Crystal, Space group, System, Theory, Remark, ΔE_f [eV]
TiV₂Si₆, C222, "neutral Si monovacancy (next to 5 Si, 1 Ti and 4 V), 36-atom cell, chemical potentials of the pure elements", DFT (PBEsol), -, 3.00
Ba₂Au₃Ge, Pmm2, "neutral antisite Ge on the Au sublattice (next to 1 Au and 2 Ge), 24-atom cell, chemical potentials of the pure elements", MACE-MPA-0 (machine-learned potential), -, 0.40
UPdSb₂, P4/nmm, "neutral Pd monovacancy, 32-atom cell, chemical potentials of the pure elements", DFT (PBEsol), -, 1.11
WMo₃S₂Se₆, Pm, "neutral Se monovacancy (site 2 of 6), 24-atom cell, chemical potentials of the pure elements", SCAN+rVV10, doubtful: it includes the strain energy of another functional's geometry, 2.98
CdSnAsSb, I2₁2₁2₁, "neutral antisite Cd on the Sb sublattice, 32-atom cell, chemical potentials of the pure elements", r²SCAN+SOC, doubtful: it includes the strain energy of another functional's geometry, 1.18
Ti3SnC, Cmcm, "neutral Sn-on-C antisite, 30-atom cell, from the pure elements", OFR2, doubtful: it includes the strain energy of another functional's geometry, 6.33
Hf₅S₂Se₆Te₂, P3m1, "neutral O interstitial, 45-atom cell, chemical potentials of the pure elements", r²SCAN+D3(BJ), doubtful, -2.27
Mo₃Se₃I, R3̄, "neutral I monovacancy, 28-atom cell, chemical potentials of the pure elements", hybrid DFT (HSE06), doubtful: it includes the strain energy of another functional's geometry, 2.51
Si2C, P2/m, "neutral C interstitial, 24-atom cell, Si-rich", PET-OMat-S (machine-learned potential), -, 1.64
In₂SnGeTe₄, P2/m, "neutral antisite Ge on the In sublattice (site 2 of 2), 32-atom cell, chemical potentials of the pure elements", DFT (r2SCAN), -, 0.76
K2N2O5, P1, "neutral O vacancy (site 5 of 5), 54-atom cell, from the pure elements", DFT (r2SCAN), -, 2.58
La₃InO₃, C2/m, "neutral O monovacancy (site 3 of 3), 28-atom cell, chemical potentials of the pure elements", DFT (r2SCAN), -, 6.53
La2RuZn3, R-3m, "neutral La vacancy, 24-atom cell, from the pure elements", DFT (PBEsol), -, 1.18
ZrTaIr₆, P4/mmm, "neutral antisite Zr on the Ir sublattice (site 1 of 2), 32-atom cell, chemical potentials of the pure elements", rev-vdW-DF2, doubtful: it includes the strain energy of another functional's geometry, 1.05
BaMg₂S₃, Immm, "neutral antisite S on the Mg sublattice, 30-atom cell, chemical potentials of the pure elements", hybrid DFT (HSE06), doubtful: it includes the strain energy of another functional's geometry, 4.69
λ-MnO₂, -, "neutral F interstitial, O-rich case, periodic cell with 24 atoms", DFT (r2SCAN), not the ground state, 1.94
PbSnO₃, C2/c, "neutral antisite Pb on the Sn sublattice (site 1 of 2), 40-atom cell, chemical potentials of the pure elements", DFT (PBEsol), -, 2.70
BaPd3Ga4, P4/mmm, "neutral Ba interstitial, 32-atom cell, from the pure elements", hybrid DFT (HSE06), doubtful: it includes the strain energy of another functional's geometry, 3.33
LiHAlPO₅, P1̄, "neutral Al monovacancy (site 2 of 2), 36-atom cell, chemical potentials of the pure elements", r²SCAN+rVV10, -, 14.20
InGa₂AlAs₄, Pmm2, "neutral As monovacancy (next to 2 Al and 2 In), 32-atom cell, chemical potentials of the pure elements", r²SCAN+D3(BJ)-ATM, -, 3.20
Cd4Hg2SSe5, R3, "neutral F interstitial, 24-atom cell, from the pure elements", DFT (r2SCAN), -, -1.79
ordered Mg₀.₁₂₅Cd₀.₈₇₅Te, Fmm2, "neutral Te monovacancy (site 3 of 4), 32-atom cell, chemical potentials of the pure elements", DFT (LDA), doubtful: it includes the strain energy of another functional's geometry, 3.03
BaAg₂InSe₄, I4̄2m, "neutral Ba monovacancy, 32-atom cell, chemical potentials of the pure elements", hybrid DFT (HSE06), doubtful: it includes the strain energy of another functional's geometry, 6.76
LaZnF₅, C2/c, "neutral Cu interstitial, 28-atom cell, chemical potentials of the pure elements", vdW-DF-cx, doubtful: it includes the strain energy of another functional's geometry, 3.21
TiRuCoGe, F4̄3m, "neutral Ru monovacancy, 32-atom cell, chemical potentials of the pure elements", DFT (r2SCAN), -, 1.21
Mg3Pd4In2, P-3m1, "neutral In vacancy, 36-atom cell, from the pure elements", OFR2, doubtful: it includes the strain energy of another functional's geometry, 2.28
Nb₂Pd₉Zn, P4/mmm, "neutral O interstitial, 24-atom cell, chemical potentials of the pure elements", DFT (PBEsol), -, -0.29
HfAt₄, P1̄, "neutral At monovacancy (1-fold site), Hf-rich case, periodic cell with 30 atoms", HSE06+D3(BJ), doubtful: it includes the strain energy of another functional's geometry, 1.33
ordered Mg₂Si₀.₂₅Ge₀.₇₅, Pm3̄m, "neutral Mg monovacancy, 24-atom cell, chemical potentials of the pure elements", SevenNet-l3i5 (machine-learned potential), -, 0.87
Ba₃Sc₂ZrO₉, P3̄m1, "neutral O interstitial, 30-atom cell, chemical potentials of the pure elements", OFR2, doubtful: it includes the strain energy of another functional's geometry, 0.50
Ca3LaAl8, R3m, "neutral Al vacancy (site 2 of 4), 48-atom cell, from the pure elements", DFT (r2SCAN), -, 1.49
Ge₂Bi₂STe₄, R3m, "neutral Te monovacancy (next to 3 Bi), 36-atom cell, chemical potentials of the pure elements", rVV10, -, 1.33